{"formula": "rock-salt indium mononitride", "sg": "Fm-3m, No. 225", "xc": "r²SCAN", "rms displacement along one axis at 298 K (In) [Å]": 0.062, "rms displacement along one axis at 298 K (N) [Å]": 0.074}